First-principles data

When a near-interface carbon interstitial in SiO$_{2}$/4H-SiC(1-100) (host: amorphous SiO$_{2}$, depth from interface 1: 5.7 Å, coordination at charge +2: 1 O + 1 Si, at charge -2: 1 O + 2 Si) is calculated with r²SCAN (remark: one site in one model; one charge is only metastable; includes a wider rearrangement of the stack; the same calculation in HSE06 missed its lab check), the thermodynamic transition level ε(+2/+1) relative to the 4H-SiC valence band maximum is -0.11 eV, the thermodynamic transition level ε(+2/0) relative to the 4H-SiC valence band maximum is -0.01 eV and the thermodynamic transition level ε(0/-1) relative to the 4H-SiC valence band maximum is 2.92 eV.
We ran r²SCAN on interstitial H near the interface of Al2O3 on 4H-SiC(0001) (4.9 Å into the amorphous Al2O3 from interface 1, the Si face, (0001), of 4H-SiC against Al2O3, bonded to 1 O at charge +1, bonded to 2 Al at charge -1) (remark: one site in one model; its depth differs with its charge; the same calculation in HSE06 missed its lab check) and found that its thermodynamic transition level ε(+1/-1) relative to the 4H-SiC valence band maximum is 1.50 eV.